When Ga$_2$PtCoO$_6$ [Ibca, no. 73] is calculated with r2SCAN+U, the formation energy from the elements is -1.6 eV per atom.

When TcMo$_2$Ba$_4$O$_{12}$ [R$\bar{3}$m, no. 166] is calculated with r2SCAN+U, the formation energy from the elements is -2.6 eV per atom.